Simulation summary

We ran r2SCAN+rVV10 on Pd$_{\mathrm{i}}$ in α-germanium(II) selenide and found that its Q$_{Bader}$(Pd), q = +2 is -0.08 e, its Q$_{Bader}$(Pd), q = +1 is -0.13 e and its Q$_{Bader}$(Pd), q = 0 is -0.18 e.

We ran r²SCAN on Pd on Ta's site in B-Ta2O5 (C2/c) (remark: this charge state isn't settled) and found that its Q$_{Bader}$(Pd), q = +3 is 1.65 e, its Q$_{Bader}$(Pd), q = +2 is 1.76 e, its Q$_{Bader}$(Pd), q = +1 is 1.70 e, its Q$_{Bader}$(Pd), q = 0 is 1.67 e, its Q$_{Bader}$(Pd), q = -1 is 1.65 e and its Q$_{Bader}$(Pd), q = -2 is 1.43 e.